DFT results

Task: estimate the MACE-MPA-0 (machine-learned potential) result for Ba2HfO6Zr (space group P4/mmm).
Answer: formation enthalpy -3.45 eV/atom

Q: What does PET-MAD-S 1.6 (machine-learned potential) give for ordered Nb0.5Ta0.5N (space group P-6m2) (P-6m2 order with 62% unlike pairs)?
A: The formation enthalpy is -1.37 eV/atom.

Q: What does PET-OMat-S+D3(BJ) (machine-learned potential) give for Br2GeP2Zn2 (space group C2)?
A: The formation enthalpy is -0.28 eV/atom.

Task: estimate the DFT (PBEsol) result for Ge2Si2Ta3W (space group Pm).
Answer: formation enthalpy -0.20 eV/atom

Q: What does PBEsol+D3 give for trirutile Al2O6Te (remark: doubtful: it includes the strain energy of another functional's geometry)?
A: The formation enthalpy is -2.31 eV/atom.

Q: What does DFT (PBE) give for Ir8La3Ni (space group P63/mmc)?
A: The formation enthalpy is -0.56 eV/atom.

Q: What does DFT (PBE) give for Li2CSe3 (space group C2/m)?
A: The formation enthalpy is -0.18 eV/atom.

Task: estimate the SCAN result for Al6AsSb5 (space group Cm) (remark: doubtful: it includes the strain energy of another functional's geometry).
Answer: formation enthalpy -0.26 eV/atom

Task: estimate the DFT (PBEsol) result for CuSnO3 (space group R32).
Answer: formation enthalpy -1.12 eV/atom

Task: estimate the MACE-MPA-0 (machine-learned potential) result for Bi2I2SbV (space group P-6m2) (remark: doubtful: it includes the strain energy of another functional's geometry).
Answer: formation enthalpy 0.17 eV/atom

Q: What does LAK give for Si4TaZr (space group P2) (remark: doubtful: it includes the strain energy of another functional's geometry)?
A: The formation enthalpy is -0.37 eV/atom.

Task: estimate the PBE+D3 result for Ga2AlAs2Sb (space group Cm).
Answer: formation enthalpy -0.32 eV/atom

Task: estimate the DFT (PBEsol) result for SSeTe2Zn4 (space group Amm2).
Answer: formation enthalpy -0.52 eV/atom

Task: estimate the DFT (PBEsol) result for CrMgO2 (space group R-3m) (remark: not the ground state).
Answer: formation enthalpy -1.89 eV/atom

Task: estimate the r2SCAN meta-GGA result for Ga2NbSc (space group Pmm2) (remark: doubtful: it includes the strain energy of another functional's geometry).
Answer: formation enthalpy -0.26 eV/atom

Task: estimate the PET-MAD-S 1.6+D3(BJ) (machine-learned potential) result for InSbSeTe2 (space group Cm).
Answer: formation enthalpy -0.33 eV/atom